At the HSE level, the (11-20) facet of Ge3Si (P3m1, trigonal) (6.0-Å-thick slab passivated with hydrogen) shows a calculated band-gap energy of 2.62 eV.
According to r²SCAN, the (11-20) facet of WC-type VC (9.8 Å thick) has a near-Fermi-level density of states (DOS, window half-width ≈ 0.2 eV) of 0.555 states/eV per atom, a near-E_F spin polarization of -11.36 % and a maximum site-projected spin moment of 0.851 μB.
At the GGA-PBEsol level, the (0001) facet of hexagonal close-packed Ag (14.1 Å thick) shows a work function Φ of 4.65 eV. Experiment gives Ag (phase not stated) a work function of 4.1 eV (adjusted value, contact potential).
According to PET-MAD-S 1.6 (machine-learned potential), a Hg substitutional on Sb (HgSb) in Ge2SbGaTe5 (P3m1, trigonal) (site fraction 1/4) (remark: doubtful: it includes the strain energy of another functional's geometry) has a substitution energy E_sub of 0.30 eV.
At the PET-OMat-S+D3(BJ) (machine-learned potential) level, ZnHg2S2Se (P3m1, trigonal) shows a Hill shear modulus of 18.07 GPa, a VRH-averaged elastic modulus E of 48.94 GPa, a c11 of 79.78 GPa, a c12 of 39.28 GPa, a c13 of 42.10 GPa and a c33 of 102.2 GPa.
At the GGA-PBE level, the (1 0 0) facet of molybdenum cobalt silicide MoCoSi (Pnma, orthorhombic) (12.1 Å thick) shows an average nearest-neighbor distance of 2.352 Å, a geometric slab thickness excluding atomic radii of 11.76 Å and a shortest interatomic distance of 2.220 Å.
At the MACE-MPA-0 (machine-learned potential) level, the (111) surface of fluorite-type CoSi2 (Fm-3m) (18.4 Å film) shows a surface energy γ of 1.51 J m-2.
At the GGA-PBE level, the (1 1 0) facet of indium arsenide InAs (8.8 Å thick) shows a surface energy γ of 0.44 J m-2. In experiments on it, the surface energy is 0.43 J/m² (single crystal, (110) face, indentation).
According to PW91, the zirconium tantalum telluride Zr3TaTe8 (P2/m, monoclinic) has a near-Fermi-level density of states (DOS, window half-width ≈ 0.4 eV) of 0.432 states/eV per atom.
At the r²SCAN level, a neutral In vacancy (next to 1 In and 3 S) in a sheet of In2SeS (36-atom cell, from the pure elements) (remark: doubtful: it includes the strain energy of another functional's geometry) shows a formation energy E_f of 3.78 eV.
According to vdW-DF-C09, a neutral interstitial O atom (O_i) in MoW3S2Se6 (P3m1, trigonal) (36-atom supercell, referenced to the pure elements) (remark: doubtful: it includes the strain energy of another functional's geometry) has a formation energy E_f of -0.04 eV.
At the GGA-PBEsol level, a neutral S self-interstitial (S_i) in Tl3SbS3 (R3m, rhombohedral) (28-atom supercell, referenced to the pure elements) shows a formation energy E_f of 0.43 eV.